Computed values

gaseous TaOF2, name: difluorooxotantalum by ωB97X-D3(BJ) => distance between Ta and O 1.708 angstrom, r(Ta-F) (center to ligand) 1.888 angstrom, fluorine–tantalum–fluorine angle 131 degrees, F–Ta–O valence angle 115 degrees
rutile SnO2, Sn vacancy, charge -1, spin 1/2, about C1 symmetry, nucleus: O with 3 Sn at 2.05 to 2.09 Å, 2.57 Å from the atom with the most spin by HSE06 hybrid DFT (remark: the state is in doubt) => p-orbital spin population in the atom's PAW sphere 0.028 electrons
indium gallium oxide (amorphous, 1 In per 2 Ga), In atom (with a share of the trapped electrons; neighbours O at 2.14, 2.18 and 2.31 Å; nearest metal Ga at 2.70 Å; 3.66 Å from the defect) at interstitial H (charge -1; as a hydroxyl; nearest metals In at 2.6 Å, In at 2.8 Å, Ga at 2.9 Å, Ga at 3.0 Å and Ga at 3.4 Å) by r2SCAN meta-GGA (remark: a learned potential made the glass; metals trap two of the electrons, and in HSE06 such forms are almost never as stable as charge +1) => increase in s-electron count within the atomic sphere relative to the same atom without the defect 0.17
4H-SiC [P63mc], P on C's site next to interstitial O, 4H polytype, charge -1, Cs symmetry by PBEsol at r2SCAN's lattice (remark: the structure may be metastable in r2SCAN) => defect bond length d_O-Si (shortest) 1.660 angstrom
Mo(110) with one threefold-site O atom per two top-layer Mo atoms (2×1 periodicity), F atom (bonded to Hf, and to Mo of the surface; one of 2 alike) of intact adsorbed HfF4, θ = 0.89 nm⁻² by r2SCAN on r2SCAN+rVV10 geometries => Bader atomic charge q(F) in the electronic ground state -0.74 e, final-state Bader charge of F, including the core-hole charge -0.03 e, Bader electrons gained by the adsorbate upon core-hole creation (overestimates the charge transfer) 0.28, initial-state F 1s CLS range over like atoms (max − min) 0.30 eV
CH3C(O)2CHC(CH)O* + O* → CH3C(O)2CC(CH)O* + OH* on Ru(10-15) by rev-vdW-DF2 => TS C···H distance (bond cleavage) 1.59 angstrom, forming H-O bond distance at the TS 1.13 angstrom, imaginary frequency of the transition state (magnitude, rigid slab) 829 1/cm, Q_ads^TS (Bader, net) -2.42 e, zero-point vibrational energy correction to the forward reaction barrier -0.17 eV
amorphous indium gallium zinc oxide with an atomic ratio of In:Ga:Zn = 1:3:2, Zn atom (bonded to 4 O at 1.89 to 2.02 Å), non-defective cell, melt-quench realization 7 by LAK on r2SCAN geometries (remark: such values missed their lab check; a learned potential made the glass) => QCC C_Q for Zn-67 -21.4 MHz
amorphous indium gallium zinc oxide with an atomic ratio of In:Ga:Zn = 5:1:3, H atom (of a hydroxyl; nearest O at 1.001 and 1.71 Å; its O has Ga at 1.96 Å (which has 4 O), In at 2.27 Å (6 O), In at 2.30 Å (6 O)) at interstitial H (charge +1; as a hydroxyl; nearest metals Zn at 2.4 Å, In at 2.6 Å, Ga at 2.6 Å, In at 2.8 Å and In at 3.1 Å) by LAK on r2SCAN geometries (remark: such values missed their lab check, which had only other elements; a learned potential made the glass) => quadrupolar coupling C_Q(²H) 0.188 MHz, ηQ 0.08